{"formula": "beta-Ga2O3", "sg": "C2/m", "case": "Be on Ga's site next to interstitial Li, charge 0, on the Ga site with 4 O at 1.84 to 1.87 Å, atom: Li with 4 O at 1.79 to 1.94 Å, 1 Ga at 2.26 Å and 1 Be at 2.27 Å, part of the defect", "xc": "HSE06 ΔSCF on r2SCAN geometries", "remark": "such values missed their lab check, which had only other elements", "Li 1s core-level binding energy shift relative to substitutional Li on the Ga site in charge state -2 [eV]": 1.31}
{"formula": "m-hafnium(IV) oxide", "case": "Li–Sn complex (Liᵢ–Sn_Hf), charge +1, atom: Li with 5 O at 1.83 to 2.22 Å, 1 Sn at 2.41 Å and 1 Hf at 2.62 Å, part of the defect", "xc": "PBEsol ΔSCF on r2SCAN geometries", "remark": "such values missed their lab check, which had only other elements", "Li 1s core-level binding energy shift relative to substitutional Li on the Hf site in charge state -3 [eV]": 1.04}
{"formula": "gallium monoarsenide", "case": "Li–Zn complex (Liᵢ–Zn_Ga), charge 0, atom: Li with 4 As at 2.46 to 2.53 Å, 1 Zn at 2.79 Å and 5 Ga at 2.88 to 2.95 Å, part of the defect", "xc": "HSE06 ΔSCF on r2SCAN geometries", "remark": "such values missed their lab check, which had only other elements; one k-point can split like atoms by about 0.3 eV", "Li 1s core-level binding energy shift relative to substitutional Li on the Ga site in charge state -2 [eV]": 2.77}
{"formula": "wurtzite beryllium monoxide", "sg": "P6₃mc", "case": "vacancy–Li complex (V_O–Li_Be), charge -1, atom: Li with 3 O at 1.83 to 1.85 Å, part of the defect", "xc": "HSE06 ΔSCF on r2SCAN geometries", "remark": "such values missed their lab check, which had only other elements", "Li 1s core-level binding energy shift relative to substitutional Li on the Be site in charge state -1 [eV]": -0.03}